DFT (PBEsol) predicts that sphalerite-type GaN with Sc occupying 25% of the cation sublattice (unstressed, disorder represented by a single Ga36Sc12N48 quasirandom cell) (remark: not checked against measurements) has an energy relative to the wurtzite phase of 19.7 meV per formula unit.
r2SCAN+rVV10 predicts that Br-covered Si(100) at 3.4 Br atoms/nm², starting from the clean p(2×2) buckled-dimer surface (A = 1.18 nm² per surface cell) (remark: this method missed its lab check on level shifts) has a highest occupied level of the slab (relative to vacuum) of -5.65 eV and a lowest unoccupied level of the slab (relative to vacuum) of -4.94 eV.
r2SCAN ΔSCF on r2SCAN+rVV10 geometries gives a surface N atom (bonded to H and 2 Si, and to B of the adsorbate; donating an H bond to N; 1.0 Å below the adsorbate-free surface's top heavy atom) beside intact adsorbed BCl3 on amorphous Si3N4 with NH2 and NH surface densities of 4.3 and 4.3 nm⁻², respectively (surface coverage 0.86 nm⁻²) (remark: its lab check passed, but had no case like this; one small patch, and a learned potential made the glass; the surface is metastable, as it has a lower form) a core-level N 1s binding energy (from the vacuum level of the adsorbate-free surface, calibrated to one measured line) of 402.70 eV, a core-level N 1s binding-energy shift (relative to the substrate's own line) of 1.68 eV, an initial-state part of the N 1s shift (relative to the substrate's own line) of 1.48 eV and a final-state (screening) part of the N 1s shift (relative to the substrate's own line) of 0.20 eV.
LAK with a full core hole on r2SCAN geometries predicts that an O atom (neighbours Ga at 1.84 Å (which has 4 O), In at 2.08 Å (6 O), In at 2.10 Å (5 O); 2.47 Å from the defect) at an O vacancy (charge 0; the missing O was bonded to 3 In and 1 Ga; nearest metals Ga at 1.7 Å, In at 2.0 Å, In at 2.5 Å, In at 2.7 Å and In at 3.2 Å) in amorphous indium gallium oxide with an atomic In:Ga ratio of 1:1 (spectrum broadened by 1 eV, photon energies calibrated using the experimental ZnO peak) (remark: not checked against measurements; a learned potential made the glass; it may ionize in a larger cell) has a peak cross-section of the O K-edge absorption (1st of 4 peaks) of 0.84 Mb, a peak cross-section of the O K-edge absorption (2nd of 4 peaks) of 0.71 Mb, a peak cross-section of the O K-edge absorption (3rd of 4 peaks) of 0.97 Mb and a peak cross-section of the O K-edge absorption (4th of 4 peaks) of 0.40 Mb.